First-principles data

Crystal & Space group & Method & Bulk modulus [GPa] \\
\hline
CaRh$_2$Sn$_2$ & I4/mmm & r2SCAN & 92 \\